Crystal	Symmetry	System	Method	Calculated min. direct gap [eV]	measured
CdLi2SSe2SiTe	Cm	+2.4% biaxial strain in the (001) plane	DD-r2SCANH	3.032	-
As3Ga5Sb2	Imm2	-	HISS+SOC	0.903	GaAs0.6Sb0.4 (alloy, F-43m): band gap = 0.95 eV (298 K, E0 transition; flash-evaporated films and bulk samples, optical measurement)